Calculations on an ordered monolayer of the alkyne C6H10 (R-C≡CH → RCC* + ½ H2, R = butyl) on clean Co(0001) (packing density 5.44 molecules/nm², 2 per supercell) with r2SCAN+rVV10 on rev-vdW-DF2 geometries (remark: not checked against measurements; uncertain by about 0.2 μB) yield a change in spin moment of the ferromagnetic slab upon adsorption of -0.5 μB per molecule.